amorphous InGaZnO4 with a low mass density of 5.53 g cm⁻³, O atom (bonded to 1 In, 1 Ga and 2 Zn at 1.91 to 2.24 Å), quenched sample no. 2, free of defects; LAK on r2SCAN geometries (remark: such values missed their lab check; a learned potential made the glass); ¹⁷O C_Q -1.83 MHz